We ran HSE06 on MgSn2O3 in Pnma, orthorhombic and found that its computed smallest direct gap is 2.04 eV.
When Cu2SiTe3 in Pnma (temperature: 300) is calculated with r²SCAN, the lattice thermal conductivity along [001] at 300 K obtained by solving the BTE with r2SCAN force constants is 1.95 W/m·K.